formula  space group  theory  result
MnPt  #123  r2SCAN  elastic shear modulus 95 GPa; modulus of elasticity 242 GPa
ordered CdTe<sub>0.25</sub>Se<sub>0.75</sub>  #215  HSE06  calculated min. direct gap 1.40 eV
ZnSO<sub>4</sub>  #82  r2SCAN  r2SCAN full-QHA average linear CTE at 300 K 8.3 ×10⁻⁶ K⁻¹; absolute ratio of negative- to positive-Grüneisen mode contributions to thermal expansion at 300 K, calculated with r²SCAN 19 %; minimum eigenvalue of the thermal expansion tensor at T = 300 K calculated with r2SCAN -22.3 ×10⁻⁶ K⁻¹; largest principal value of the r²SCAN thermal expansion tensor at 300 K 23.8 ×10⁻⁶ K⁻¹
Mn<sub>6</sub>Fe<sub>7</sub>  #166  r2SCAN  density 7.17 g/cm3; energy relative to competing phases 35 meV/atom; cohesive energy 3.97 eV/atom; density of states at the Fermi level 0.52 per eV per atom